Calculated properties

Within SevenNet-l3i5 (machine-learned potential), a sheet of CoBr2 (-1.5% biaxial strain in its plane) is found to have a strain energy per atom of 3.165 meV per atom and a mean in-plane stress (σ_xx + σ_yy)/2 (negative in compression) of -0.866 N/m. Within PET-OMat-S (machine-learned potential), tetragonal TiNbRu2 (#123) (-2.25% uniaxial deformation along [110]) is found to have a strain energy per atom of 4.799 meV per atom and a σ_uniaxial (tensile > 0) of -4.403 GPa. orthorhombic ZrSnO4 (#65) (under biaxial strain of -3% in the (010) plane) was studied in r2SCAN+rVV10, where its strain energy per atom equals 46.57 meV per atom and its mean in-plane stress (negative in compression) equals -20.78 GPa. In5P3As2 (R3m) (-1.2% biaxial strain in the (0001) plane) was studied in GFN1-xTB (tight binding), where its strain energy per atom equals 2.540 meV per atom and its mean in-plane stress (negative in compression) equals -1.264 GPa. epsilon-titanium(II) hydride (#139) (under biaxial strain of -1% in the (110) plane) was studied in PET-OMat-S (machine-learned potential), where its strain energy per atom equals 0.331 meV per atom and its mean in-plane stress (negative in compression) equals -0.824 GPa. Within PET-MAD-S 1.6 (machine-learned potential), cubic WMn2Sn (#225) (under biaxial strain of +3.6% in the (001) plane) is found to have a strain energy per atom of 40.24 meV per atom and a mean in-plane stress (negative in compression) of 13.28 GPa. Within DFT (PBEsol), orthorhombic lanthanum titanium trioxide (under biaxial strain of +1.5% in the (001) plane) is found to have a strain energy per atom of 3.966 meV per atom and a mean in-plane stress (negative in compression) of 3.704 GPa. Within DFT (PBE), hexagonal zinc monoselenide (under biaxial strain of +2% in the (0001) plane) is found to have a strain energy per atom of 5.442 meV per atom and a mean in-plane stress (negative in compression) of 2.202 GPa. monoclinic TaVO5 (#12) (under biaxial strain of -1% in the (001) plane) was studied in PET-OMat-S (machine-learned potential), where its strain energy per atom equals 1.780 meV per atom and its mean in-plane stress (negative in compression) equals -1.669 GPa. Within CHGNet 0.3.0 (machine-learned potential), an isolated sheet of ScGe2SbS5 (+1% uniaxial strain along the shortest lattice vector) is found to have a strain energy per atom of -2.467 meV per atom and a uniaxial stress (tension positive) of 0.142 N/m. Within DFT-LDA, trigonal WTi3Se5TeS2 (#156) (applied [1-100]–[0001] shear of +1.5%) (remark: doubtful: it includes the strain energy of another functional's geometry) is found to have a strain energy per atom of -0.020 meV per atom. MoSiC2 (P63mc) (-2% biaxial strain in the (0001) plane) was studied in MACE-MPA-0 (machine-learned potential), where its strain energy per atom equals 8.761 meV per atom and its mean in-plane stress (negative in compression) equals -6.266 GPa. Within MACE-MPA-0 (machine-learned potential), monoclinic CoPtPd2Si4 (#6) (-1% uniaxial deformation along [010]) is found to have a strain energy per atom of 0.375 meV per atom and a σ_uniaxial (tensile > 0) of -0.846 GPa. Within r2SCAN+rVV10, trigonal Sc2Ge2Te5 (#164) (under biaxial strain of -0.5% in the (11-20) plane) is found to have a strain energy per atom of 0.431 meV per atom and a mean in-plane stress (negative in compression) of -0.410 GPa. Within DFT-LDA, 2H-carborundum (#186) (under biaxial strain of -1% in the (0001) plane) is found to have a strain energy per atom of 4.010 meV per atom and a mean in-plane stress (negative in compression) of -6.478 GPa. orthorhombic Ti4Si3Ge (#65) (applied [010]–[001] shear of +2.4%) was studied in PET-MAD-S 1.6 (machine-learned potential), where its strain energy per atom equals 0.411 meV per atom and its stress in shear equals 0.264 GPa. Within PBE+D3, cubic cesium hexabromoselenate(IV) (Cs2SeBr6) (#225) (+2.4% uniaxial deformation along [111]) is found to have a strain energy per atom of 1.309 meV per atom and a σ_uniaxial (tensile > 0) of 0.466 GPa. C14 HfFe2 (#194) (+2.25% uniaxial deformation along [0001]) was studied in PET-OMat-S (machine-learned potential), where its strain energy per atom equals 3.880 meV per atom and its σ_uniaxial (tensile > 0) equals 4.002 GPa. tetragonal lead zirconate titanate 50/50 (Pb2ZrTiO6) (#87) ((001) biaxial strain, ε_∥ = +1.6%, ε_⊥ = 0) was studied in PET-OMat-S (machine-learned potential), where its strain energy per atom equals 7.219 meV per atom and its mean in-plane stress (negative in compression) equals 5.175 GPa. Ge3Si3N8 (R-3m) (-1.2% uniaxial strain along [0001]) was studied in DFT (PBEsol), where its strain energy per atom equals 2.648 meV per atom and its σ_uniaxial (tensile > 0) equals -7.560 GPa. Within r2SCAN meta-GGA, an isolated sheet of stannous selenide (SnSe) (isotropic in-plane strain of +1.5%) (remark: doubtful: it relaxed to a cell whose proportions differ from the given one's by over 8%) is found to have a strain energy per atom of 2.582 meV per atom and a mean in-plane stress (σ_xx + σ_yy)/2 (negative in compression) of 0.614 N/m. Within PET-OMAD-S+D3(BJ) (machine-learned potential), cristobalite-type boron arsenate (#82) (+1% uniaxial deformation along [110]) is found to have a strain energy per atom of 0.344 meV per atom and a σ_uniaxial (tensile > 0) of 0.919 GPa. Hf2TiCrN4 (P2/m) (+3% biaxial strain in the (100) plane, other dimensions held) was studied in DFT (PBE) (remark: doubtful), where its strain energy per atom equals 32.98 meV per atom. Within PET-OMat-S (machine-learned potential), rhombohedral CaCo4O8 (#166) (-1% uniaxial deformation along [0001]) is found to have a strain energy per atom of 0.416 meV per atom and a σ_uniaxial (tensile > 0) of -1.097 GPa. Within PET-OMAD-S (machine-learned potential), tetragonal MgAl2S2Se2 (#109) ((001) biaxial strain, ε_∥ = +3.6%, ε_⊥ = 0) is found to have a strain energy per atom of 23.74 meV per atom and a mean in-plane stress (negative in compression) of 4.780 GPa. Within DFT-LDA, CuAu-ordered GaAlAs2 (P-4m2) (-1% biaxial strain in the (001) plane) is found to have a strain energy per atom of 1.686 meV per atom and a mean in-plane stress (negative in compression) of -1.228 GPa. Within PET-OMat-S (machine-learned potential), Ni4ZnO5 (Immm) (-1.5% biaxial strain in the (001) plane) is found to have a strain energy per atom of 4.197 meV per atom and a mean in-plane stress (negative in compression) of -4.799 GPa. orthorhombic Ca2SeSO6 (#31) ((001) biaxial strain, ε_∥ = +3.6%, ε_⊥ = 0) was studied in PET-OMat-S+D3(BJ) (machine-learned potential), where its strain energy per atom equals 13.58 meV per atom and its mean in-plane stress (negative in compression) equals 3.933 GPa. Within GFN1-xTB (tight binding), tetragonal Co2Ni3Si10 (#139) (under biaxial strain of -4.5% in the (001) plane) is found to have a strain energy per atom of 3.189 meV per atom and a mean in-plane stress (negative in compression) of -0.900 GPa. SiO2 (P6322) (-0.75% biaxial strain in the (11-20) plane) was studied in Tersoff (force field), where its strain energy per atom equals -2.522 meV per atom and its mean in-plane stress (negative in compression) equals 0.209 GPa. monoclinic Ba2LaNbO6 (#12) ((001) biaxial strain, ε_∥ = -3%, ε_⊥ = 0) was studied in PET-OMAD-S (machine-learned potential), where its strain energy per atom equals 23.05 meV per atom and its mean in-plane stress (negative in compression) equals -8.157 GPa. Within DFT (PBE), rhombohedral HfTaC2 (#166) (uniaxial strain ∥ [1-100]: +2.4%, transverse dimensions constant) (remark: doubtful) is found to have a strain energy per atom of 11.06 meV per atom.